## reactant complex (RC) for the ligand-exchange reaction RhHCl2 + AlH3 → RhH2Cl + AlH2Cl in the gas phase, on the triplet surface
ωB97X-D3(BJ) results
net spin population on the first reactant's atoms: 1.76